DFT results

Os3Lu8O12F24 [P-4m2] was studied in DFT-HSE06, where its calculated smallest direct gap equals 5.18 eV. Within DFT-HSE06, CaMn2As2 [P-3m1] is found to have a calculated smallest direct gap of 2.16 eV. Within r2SCAN+rVV10, HgYNaS3 [P21/m] is found to have a static relative permittivity of 14.4. Within DFT-r2SCAN, NbKO2 [P63/mmc] is found to have a density of 5.39 g cm⁻³, an energy relative to competing phases of 20 meV atom⁻¹ and a cohesive energy (E_coh) of 5.57 eV atom⁻¹.